First-principles data

Sr2MnRuO6 (I4/m) by PBEsol+DMFT at 600 K, paramagnetic, with an assumed rate for phonons (remark: sensitive to the assumed scattering) -> thermopower at 600 K from DMFT -106.7 μV K⁻¹